DFT results

* single Cu adatom on Cu(100) with 25% of the surface-layer atoms replaced by Ru: transition-state theory on RPBE with PBEsol's prefactor (remark: not checked against measurements; the slab's magnetism may be an artefact; the added element's arrangement is assumed; the prefactor is assumed, and may be tenfold off) rate per path of exchange with a surface atom (25 °C) 26 s⁻¹, rate per path of exchange with a surface atom (100 °C) 4400 s⁻¹, rate per path of exchange with a surface atom (250 °C) 1.6e+06 s⁻¹, rate per path of exchange with a surface atom (400 °C) 4.1e+07 s⁻¹